Calculated properties

At the PBEsol ΔSCF on r2SCAN+rVV10 geometries level, a W atom (bonded to O and 4 Cl, and to 2 Ir of the surface) of intact adsorbed WOCl4 on uncovered (111) face of iridium (adsorbate coverage of 0.98 per nm²) (remark: not checked against measurements; partly dissociated, with a bond stretched by over 18%; at best metastable, as a reacted form is lower; less sure for a transition metal in a compound) shows a ΔBE(W 4f7/2) vs. W bonded to O and 4 Cl in WOCl$_4$(g) (adsorbate-free surface work function added) of -3.92 eV. According to RPBE ΔSCF on r2SCAN+rVV10 geometries, a W atom (bonded to 5 Cl, and to 2 Si and 2 Ni of the surface) of intact adsorbed WCl5 on clean NiSi(010) surface (indexed in Pnma with b as the shortest axis) (adsorbate coverage of 0.89 per nm²) (remark: not checked against measurements; the thin slab distorts; the surface is metastable, as it has a lower form; at best metastable, as a reacted form is lower; about the mean of a spin-split line; less sure for a transition metal in a compound) has a XPS chemical shift of W 4f7/2 vs. W bonded to 6 F in WF$_6$(g) (adsorbate-free surface work function added) of -8.66 eV.